With GFN1-xTB (tight binding), we obtain for Si$_2$CGe [P$\bar{4}$m2] (under uniaxial strain of -3% in the [100] direction) a volume of 16 Å³ per atom.
Calculations on Ta3VO8 [Cmmm] with PET-OMat-S (machine-learned potential) yield a lowest optical phonon at the zone centre (negative if imaginary) of 89.53 cm⁻¹.
With GGA-PBEsol, we obtain for LiBaGaP2 [I-4m2] a formation energy of -0.8 eV per atom.
With GGA-PBE, we obtain for 10H-ZnS (under uniaxial strain of -2.4% in the [0001] direction) an energy relative to the unstrained cell of 4.171 meV/atom and a uniaxial stress, positive in tension of -2.751 GPa.
With r²SCAN, we obtain for fluorite-type PtSn$_2$ a density of states within about 0.2 eV of the Fermi level of 0.314 states/eV per atom and a mean Fermi velocity of 9.351 10⁵ m/s.
In the lab, LaP (Fm-3m) shows a density of 5.18 g/cm³ (cubic) and a = 6.01 Å (rock-salt). Calculations on rock salt LaP [Fm$\bar{3}$m] with GGA-PBEsol yield a density of 5.285 g/cm³, a mean distance to the nearest neighbour of 2.988 Å, a lattice constant a of 5.977 Å and a mean distance from the P site to its 6 nearest neighbours of 2.988 Å.
With GGA-PBEsol, we obtain for the Ag-Ni compound Ag$_3$Ni [Pm$\bar{3}$m] a bulk modulus of 137 GPa.
With GGA-PBE, we obtain for Pb2TiMoO6 [Fm-3m] a lattice constant a of 7.998 Å, a density of 8.494 g/cm³ and a mean distance to the nearest neighbour of 2.164 Å.
Calculations on alpha-SnO [P4/nmm] (-1.2% biaxial strain in the (001) plane) with optB88-vdW yield an energy relative to the unstrained cell of 2.625 meV/atom and a mean in-plane stress, positive in tension of -1.842 GPa.
Calculations on HfV2C3 [C2/m] with SevenNet-l3i5 (machine-learned potential) yield a shear modulus (Hill average) of 153.5 GPa and a Young's modulus (Hill average) of 387.1 GPa.
With SevenNet-l3i5 (machine-learned potential), we obtain for PbZnSe$_2$ (lead zinc selenide) [R$\bar{3}$m] (biaxially strained by -1.2% in the (0001) plane) (remark: without LO-TO splitting) a highest zone-center phonon of 149 cm⁻¹.
Calculations on SiSn [F-43m] with LDA yield a formation energy of 0.2 eV per atom.
Calculations on TaMoSe$_4$ (tantalum molybdenum selenide) [P$\bar{6}$m2] with rev-vdW-DF2 yield a lowest optical phonon at the zone centre (negative if imaginary) of 16.57 cm⁻¹.
Calculations on Ga$_2$InBAs$_4$ [Pm] with r²SCAN (remark: doubtful: the gap is so narrow that the bands may be crossed or inverted) yield a computed smallest direct gap of 0.025 eV.
With LAK, we obtain for CdHgZn$_2$S$_4$ (cadmium mercury zinc sulfide) [Cm] (1.5 GPa) a computed smallest direct gap of 1.690 eV.
With PBE+D3(BJ), we obtain for NbW$_3$S$_7$Se [Pm] (biaxially strained by -1% in the (001) plane) a lattice constant a of 5.503 Å, a lattice constant b of 3.175 Å, a lattice constant c of 12.10 Å, a density of 7.447 g/cm³, a mean distance to the nearest neighbour of 2.417 Å and a shortest distance from W to its first shell of neighbours of 2.400 Å.